Within rev-vdW-DF2, a P atom occupying a Se lattice site (site 2 of 3) in ordered ZrS0.5Se1.5 (space group P3m1) (site fraction 1/12) is found to have a lattice constant a of 3.734 Å, a lattice constant c of 11.97 Å, a mean distance from the doped site to its 3 nearest neighbours of 2.568 Å and a change in volume per atom of -1.740 %. Within EAM (force field), the (110) CuNi2Co surface (space group Pmm2) (8.0 Å thick) is found to have a surface energy of 1.73 J/m2. Within GGA-PBEsol, a two-dimensional crystal of W6PS5Se6 (middle impurity pair) (remark: doubtful) is found to have a work function of 5.09 eV. Within GGA-PBE, the (0001) D024 Pd3Hf surface (space group P63/mmc) (16.3 Å thick) is found to have a mean distance to the nearest neighbour of 2.756 Å, a distance between the film's outermost nuclei of 13.93 Å and a shortest distance between two atoms of 2.711 Å.